α-cristobalite SiO2(101) with 4.9 single silanols per nm², band of the O-H stretch of hydrogen-bonded OH bonded to Si (one mode per cell) at the reacting site before the step O-MoOCl3* + NH3 → O-MoOCl2(NH2)* + HCl (earlier: MoOCl4 binds at O-H and loses Cl as HCl), 1.6 nm² cell / PBEsol (remark: not checked against measurements; rough, from few k-points) / absolute IR intensity A per cell (E ∥ surface, both directions summed) 920 km/mol